{"compound": "Sc3TaN4", "space_group": "Cmmm", "method": "DFT-r2SCAN", "formation enthalpy [eV per atom]": -2.00}